Calculated properties

Task: estimate the r2SCAN result for CaLa2Co [#62].
Answer: atomic volume 31 Å^3/atom

Q: What does r2SCAN give for the (10-10) surface of silver monofluoride (AgF) [#194] (remark: on (10−10), nearest to Ag and F)?
A: The DFT-r2SCAN reaction barrier for H2 dissociation starting from the free molecule and clean surface is 0.29 eV, the r²SCAN barrier height ΔE‡ for dissociating adsorbed H2 is 0.40 eV, the transition-state (TS) energy for H2 splitting at the r2SCAN level is 0.29 eV and the H2 dissociated-state energy with the fragments next to each other (r2SCAN meta-GGA) is -1.31 eV.

Task: estimate the r2SCAN result for the (112) surface of CuAl2-type iron distannide.
Answer: vacuum work function 4.2 eV

Q: What does r2SCAN give for CsHf6Ta6Ge3C6Cl6 [#189]?
A: The density is 8.99 g/cm³, the decomposition energy ΔEd (compound minus competing phases) is 97 meV/atom, the cohesion energy is 6.56 eV/atom and the density of states at the Fermi energy is 0.30 per eV per atom.

Q: What does HSE06 give for Cu2HgO4 [#88]?
A: The calculated minimum vertical gap between the valence and conduction bands is 1.61 eV.

Task: estimate the r2SCAN+rVV10 result for sodium arsenide (Na3As) [#176].
Answer: density 2.02 g/cm³, cohesion energy 2.09 eV/atom and density of states at the Fermi energy 0.027 per eV per atom
In the lab, Na3As (Na3As type, P63/mmc) shows a density of 2.37 g/cm³ (X-ray density).

Task: estimate the r2SCAN+U result for Mg6Cr5VO24 [P21/m].
Answer: atomic volume 12 Å^3/atom

Q: What does r2SCAN+rVV10 give for Cs3ThRu4Si2P2 [#129]?
A: The density is 4.68 g/cm³, the decomposition energy ΔEd (compound minus competing phases) is 12 meV/atom, the cohesion energy is 5.08 eV/atom and the density of states at the Fermi energy is 0.50 per eV per atom.